Computed values

| Formula | Space group | System | Functional | Result |
|---|---|---|---|---|
| (110) ZrHf₄C₂N₃ surface | C2/m | 9.1 Å film | r2SCAN | density of states within about 0.2 eV of the Fermi energy 0.322 states/eV per atom |
| (101̄0) Au₃Sc₄Ge surface | R3̄m | 6.8 Å film | TASK | density of states within about 0.2 eV of the Fermi energy 0.563 states/eV per atom |
| (100) Al₄Mo surface | I4/m | 6.5 Å film | HSE06 | density of states within about 0.2 eV of the Fermi energy 0.392 states/eV per atom |
| InTeS₂ | R3̄m | - | HSE06 | density of states within about 0.2 eV of the Fermi energy 0.283 states/eV per atom; average band velocity magnitude at E_F 6.393 10⁵ m/s |
| IrV₂C | R3m | - | HSEsol | density of states within about 0.2 eV of the Fermi energy 0.263 states/eV per atom; average band velocity magnitude at E_F 4.748 10⁵ m/s |
| TaHf₂S₄Se₂ | C2/m | - | SCAN+rVV10 | density of states within about 0.2 eV of the Fermi energy 0.327 states/eV per atom |
| (100) Ni₂NbSi₂ surface | I4/mmm | 5.4 Å film | HISS | density of states within about 0.2 eV of the Fermi energy 0.545 states/eV per atom |
| Sn₂ZnNi₄Y | R3̄m | - | r2SCAN | density of states within about 0.2 eV of the Fermi energy 0.549 states/eV per atom |